MACE-MPA-0 (machine-learned potential) run on La4Al3GaO12 (space group R-3) finished: Voigt–Reuss–Hill shear modulus = 97.34 GPa, VRH Young's modulus = 248.5 GPa, max. Γ phonon freq. (computed cell) = 704.2 cm-1, ΔH_mix relative to LaGaO3 (R-3c) and LaAlO3 (R-3c) = 3.881 meV/atom, isotropic Poisson ratio (VRH) = 0.277, polycrystalline longitudinal sound velocity = 6.944 km/s
PET-OMAD-S+D3(BJ) (machine-learned potential) run on Li9BiSb2 (space group Immm) finished: Voigt–Reuss–Hill shear modulus = 27.09 GPa, VRH Young's modulus = 65.37 GPa, max. Γ phonon freq. (computed cell) = 432.8 cm-1, ΔH_mix relative to Li3Sb (Fm-3m) and Li3Bi (Fm-3m) = 1.188 meV/atom, isotropic Poisson ratio (VRH) = 0.207, polycrystalline longitudinal sound velocity = 4.059 km/s
SevenNet-l3i5 (machine-learned potential) run on monoclinic AgAlSb4O12 (space group P2/m, no. 10) finished: Voigt–Reuss–Hill shear modulus = 45.18 GPa, VRH Young's modulus = 121.0 GPa
MACE-MPA-0 (machine-learned potential) run on Ta2NbSb (space group Ama2) finished: Voigt–Reuss–Hill shear modulus = 83.62 GPa, VRH Young's modulus = 224.8 GPa, max. Γ phonon freq. (computed cell) = 208.0 cm-1, ΔH_mix relative to Nb3Sb (Pm-3n) and Ta3Sb (Pm-3n) = -3.019 meV/atom, isotropic Poisson ratio (VRH) = 0.344, polycrystalline longitudinal sound velocity = 5.232 km/s
SevenNet-l3i5 (machine-learned potential) run on monoclinic MgCd2Zn3O6 (space group Cm, no. 8) finished: Voigt–Reuss–Hill shear modulus = 29.66 GPa, VRH Young's modulus = 81.82 GPa, max. Γ phonon freq. (computed cell) = 544.6 cm-1, ΔH_mix relative to MgZnO2 (R3m) and CdZnO2 (R3m) = -1.422 meV/atom, isotropic Poisson ratio (VRH) = 0.379, polycrystalline longitudinal sound velocity = 5.302 km/s
PBE+D3(BJ) run on rhombohedral InGaSeTe (space group R3m, no. 160) (remark: doubtful) finished: Voigt–Reuss–Hill shear modulus = 16.37 GPa, VRH Young's modulus = 40.67 GPa, elastic modulus C11 = 63.64 GPa, elastic modulus C12 = 18.23 GPa, elastic modulus C13 = 12.31 GPa, elastic modulus C33 = 35.20 GPa
MACE-MPA-0 (machine-learned potential) run on CdSnS3 (space group R-3) finished: Voigt–Reuss–Hill shear modulus = 14.94 GPa, VRH Young's modulus = 41.51 GPa, elastic modulus C11 = 105.6 GPa, elastic modulus C12 = 61.48 GPa, elastic modulus C13 = 36.61 GPa, elastic modulus C33 = 88.60 GPa
PBE run on trigonal YbMg2SbBi (space group P3m1, no. 156) (remark: 4f levels left out) finished: Voigt–Reuss–Hill shear modulus = 25.77 GPa, VRH Young's modulus = 63.24 GPa, elastic modulus C11 = 75.71 GPa, elastic modulus C12 = 25.38 GPa, elastic modulus C13 = 20.36 GPa